Calculated properties

Within r2SCAN-L, Ti2WPt3 [P3m1] (at 6 GPa) (remark: doubtful: the average over energy may be far from the value at the Fermi level itself, and can even change the other way) is found to have a density of electronic states g(E) within roughly 0.2 eV on either side of the Fermi level of 0.850 states/eV per atom.

Within SCAN, Mo1 N3 Ti1 Zr1 [#107] is found to have a density of electronic states g(E) within roughly 0.2 eV on either side of the Fermi level of 0.461 states/eV per atom.

orthorhombic iron tetraboride (-1.5% biaxial strain in the (001) plane) was studied in M11-L, where its density of electronic states g(E) within roughly 0.2 eV on either side of the Fermi level equals 0.303 states/eV per atom.

Within HSE, As1 Cu3 S4 [#215] (-2.4% biaxial strain in the (001) plane) is found to have a density of electronic states g(E) within roughly 0.2 eV on either side of the Fermi level of 0.087 states/eV per atom.

Within GGA-PBEsol, Ge1 In1 P1 [#8] is found to have a density of electronic states g(E) within roughly 0.2 eV on either side of the Fermi level of 0.377 states/eV per atom.

Within r²SCAN, Sr2Zn3Ga4Pb [P-4m2] (-0.8% uniaxial strain along [110]) is found to have a density of electronic states g(E) within roughly 0.2 eV on either side of the Fermi level of 0.321 states/eV per atom, an energy relative to the unstrained structure of 0.490 meV/atom and a uniaxial stress σ (positive in tension) of -0.638 GPa.

Within HSE, Ag5 Cu1 [#123] is found to have a density of electronic states g(E) within roughly 0.2 eV on either side of the Fermi level of 0.222 states/eV per atom.

Cu2 Mg1 Mn1 N1 [#123] was studied in GGA-PBEsol (remark: not the ground state), where its density of electronic states g(E) within roughly 0.2 eV on either side of the Fermi level equals 0.398 states/eV per atom, its spin polarisation of the electronic states near the Fermi level equals -31.27 %, its maximum local spin moment equals 2.598 μB, its MAE (positive for easy axis) equals -0.049 meV/atom, its magnetocrystalline anisotropy energy density (positive for an easy axis) equals -0.664 MJ/m³ and its orbital magnetic moment μ_L of the most magnetic species equals 0.030 μB.

Co1 Hf6 Se2 [#189] was studied in r2SCAN+rVV10, where its density of electronic states g(E) within roughly 0.2 eV on either side of the Fermi level equals 0.479 states/eV per atom.

Sn1 Ti2 [#194] (-3% uniaxial strain along [11-20]) was studied in r2SCAN+rVV10, where its density of electronic states g(E) within roughly 0.2 eV on either side of the Fermi level equals 0.500 states/eV per atom, its energy relative to the unstrained structure equals 9.291 meV/atom and its uniaxial stress σ (positive in tension) equals -5.419 GPa.

Within WC, Mn1 Nb1 Sb1 [#129] is found to have a density of electronic states g(E) within roughly 0.2 eV on either side of the Fermi level of 0.838 states/eV per atom.

Bi1 Cu1 Sb1 Sn1 [#6] was studied in DFT-LDA, where its density of electronic states g(E) within roughly 0.2 eV on either side of the Fermi level equals 0.348 states/eV per atom.

La4RhAg3 [Pmm2] (-2.25% biaxial strain in the (100) plane) was studied in HSE, where its density of electronic states g(E) within roughly 0.2 eV on either side of the Fermi level equals 0.664 states/eV per atom, its energy relative to the unstrained structure equals 5.567 meV/atom and its avg. in-plane stress (+ = tension) equals -1.459 GPa.

Ir2 Ta3 Ti3 [#155] (on the lattice of Zr3Ti3Ir2) was studied in HISS, where its density of electronic states g(E) within roughly 0.2 eV on either side of the Fermi level equals 0.614 states/eV per atom.

C2 Hf3 Mo2 N3 [#160] was studied in r²SCAN, where its density of electronic states g(E) within roughly 0.2 eV on either side of the Fermi level equals 0.344 states/eV per atom.

Within MS-B86bl, Ni5Al4Ge [P4/mmm] is found to have a density of electronic states g(E) within roughly 0.2 eV on either side of the Fermi level of 0.393 states/eV per atom.

Al5 Co2 Ru3 [#166] (at 6 GPa) was studied in OFR2, where its density of electronic states g(E) within roughly 0.2 eV on either side of the Fermi level equals 0.607 states/eV per atom.

Au1 Fe4 Ti5 [#123] was studied in HSE, where its density of electronic states g(E) within roughly 0.2 eV on either side of the Fermi level equals 0.372 states/eV per atom.

Within GGA-PBEsol, Co2PtPd [P4/mmm] (+1% uniaxial strain along [001], other dimensions held) is found to have a density of electronic states g(E) within roughly 0.2 eV on either side of the Fermi level of 1.164 states/eV per atom, a spin polarisation of the electronic states near the Fermi level of -70.08 %, a maximum local spin moment of 1.896 μB, an orbital magnetic moment μ_L of the most magnetic species of 0.102 μB and a uniaxial stress σ (positive in tension) of 3.110 GPa.

tetraindium triselenide [#166] was studied in GGA-PBEsol (remark: doubtful), where its density of electronic states g(E) within roughly 0.2 eV on either side of the Fermi level equals 0.428 states/eV per atom.

Within SOGGA11, Sc4Pd3 [R-3m] is found to have a density of electronic states g(E) within roughly 0.2 eV on either side of the Fermi level of 0.772 states/eV per atom.

Y3PdZn2 [P4/mmm] was studied in HSE, where its density of electronic states g(E) within roughly 0.2 eV on either side of the Fermi level equals 0.490 states/eV per atom.

Within HISS, Cr1 Sb2 Zr6 [#189] (-0.5% uniaxial strain along [1-100]) is found to have a density of electronic states g(E) within roughly 0.2 eV on either side of the Fermi level of 0.392 states/eV per atom, an energy relative to the unstrained structure of 0.235 meV/atom and a uniaxial stress σ (positive in tension) of -0.744 GPa.

Ge1 Pd1 Te4 [#10] was studied in rev-vdW-DF2, where its density of electronic states g(E) within roughly 0.2 eV on either side of the Fermi level equals 0.550 states/eV per atom.